DFT results

Mg₆SeS₂Te₃ in P6̄2m, no. 189 by r2SCAN+D3(BJ) (remark: doubtful: it includes the strain energy of another functional's geometry) => ΔEf -1.2 eV/atom
Na2ZnHfO4 in C2/m by DFT-LDA (remark: doubtful: it includes the strain energy of another functional's geometry) => ΔEf -2.6 eV/atom